DFT results

orthorhombic SrCuO2 ((001) biaxial strain, ε = -1%) was studied in DFT (PBE) (remark: doubtful), where its avg. in-plane stress (+ = tension) equals -1.861 GPa.

Within DFT (PBE), HfSi2O6 (C222) ((100) biaxial strain, ε = -1.6%) is found to have an avg. in-plane stress (+ = tension) of -2.246 GPa.

MgCd (P3m1) (+4.5% biaxial strain in the (0001) plane) was studied in DFT (PBE), where its avg. in-plane stress (+ = tension) equals 2.151 GPa.

Within DFT (PBE), SiO2 (P6222) ((10-10) biaxial strain, ε = -1.5%) is found to have an avg. in-plane stress (+ = tension) of -3.156 GPa.

Within DFT (r2SCAN), Si2GeO6 (C222) (+2% biaxial strain in the (001) plane) is found to have an avg. in-plane stress (+ = tension) of 2.458 GPa.

PbSn4Se5 (I4/mmm) ((001) biaxial strain, ε = +2.4%) was studied in DFT (r2SCAN), where its avg. in-plane stress (+ = tension) equals 2.898 GPa.

ZrCuInBi (P4/nmm) ((001) biaxial strain, ε = +2%) was studied in DFT (PBE) (remark: doubtful), where its avg. in-plane stress (+ = tension) equals 2.416 GPa.

Within PBE+D3(BJ), InSn (P63/mmc) ((11-20) biaxial strain, ε = -1%) is found to have an avg. in-plane stress (+ = tension) of -0.363 GPa.

Au3Cu4 (Imm2) (-1% biaxial strain in the (001) plane) was studied in DFT (PBEsol) (remark: doubtful), where its avg. in-plane stress (+ = tension) equals -1.477 GPa.

YNbO4 (P21/c) ((001) biaxial strain, ε = +2.4%) was studied in DFT (r2SCAN), where its avg. in-plane stress (+ = tension) equals 6.495 GPa.

Pt3GeSi (Cmcm) ((001) biaxial strain, ε = -3%) was studied in DFT (r2SCAN), where its avg. in-plane stress (+ = tension) equals -6.137 GPa.

HfZrGe2O8 (I-4) ((001) biaxial strain, ε = -1.5%) was studied in DFT (PBE), where its avg. in-plane stress (+ = tension) equals -7.127 GPa.

Au2Cu2In3Sn (Pmm2) (+2% equibiaxial strain in (010), other strain components zero) was studied in DFT (r2SCAN), where its avg. in-plane stress (+ = tension) equals 3.004 GPa.

α-LiFeO2-type LiInO2 (+3.6% equibiaxial strain in (100), other strain components zero) was studied in DFT (PBEsol), where its avg. in-plane stress (+ = tension) equals 6.795 GPa.

Within DFT (LDA), SnGeSb2Te5 (Cm) (+2% biaxial strain in the (010) plane, other dimensions held) is found to have an avg. in-plane stress (+ = tension) of 1.505 GPa.

Within DFT (PBE), tetragonal SrHfO3 (I4/mcm) (-2.4% equibiaxial strain in (001), other strain components zero) is found to have an avg. in-plane stress (+ = tension) of -9.156 GPa.

Within rev-vdW-DF2, W2SeTe3 (P3m1) (-2.4% equibiaxial strain in (0001), other strain components zero) is found to have an avg. in-plane stress (+ = tension) of -4.650 GPa.

Within DFT (r2SCAN), NiAs-type AlP (P63/mmc) ((0001) biaxial strain, ε = +1%) is found to have an avg. in-plane stress (+ = tension) of 2.315 GPa.

Within DFT (PBE), HfSiC2 (P3m1) (+3% biaxial strain in the (0001) plane, other dimensions held) is found to have an avg. in-plane stress (+ = tension) of 10.06 GPa.

HfZrW2P4 (Pmm2) (-2.25% biaxial strain in the (010) plane, other dimensions held) was studied in DFT (r2SCAN), where its avg. in-plane stress (+ = tension) equals -11.12 GPa.

Au4InBi (R3) ((0001) biaxial strain, ε = -1.5%) was studied in DFT (PBEsol), where its avg. in-plane stress (+ = tension) equals -2.127 GPa.

Ga6TeS2Se3 (P321) ((0001) biaxial strain, ε = -3.6%) was studied in PBE+D3(BJ), where its avg. in-plane stress (+ = tension) equals -4.651 GPa.

Within DFT (PBEsol), NbZr3O8 (P-4m2) ((001) biaxial strain, ε = -3%) is found to have an avg. in-plane stress (+ = tension) of -18.93 GPa.

MoPd2NiGe2 (P-4m2) ((100) biaxial strain, ε = -1.6%) was studied in DFT (PBEsol), where its avg. in-plane stress (+ = tension) equals -1.767 GPa.